Computed values

LiCuAg3Zn4 [Imm2], +1.5% biaxial strain in the (010) plane; r2SCAN; near-Fermi-level density of states (DOS, window half-width ≈ 0.2 eV) 0.255 states/eV per atom; strain energy Es 3.297 meV per atom; mean biaxial stress (tension positive) 2.423 GPa
TiFeNi2 [I4/mmm], on the lattice of TiFePt2; PBEsol (remark: doubtful); near-Fermi-level density of states (DOS, window half-width ≈ 0.2 eV) 0.881 states/eV per atom; average band velocity magnitude at EF 2.852 10⁵ m/s; spin polarization around the Fermi energy -53.19 %; G_VRH 49.53 GPa; Hill Young's modulus EH 120.0 GPa; elastic constant C11 103.5 GPa